| crystal | space group | method | static dielectric constant κ |
|---|---|---|---|
| orthorhombic Be(SeCN)2 | Fdd2 | r²SCAN+rVV10 | 3.8 |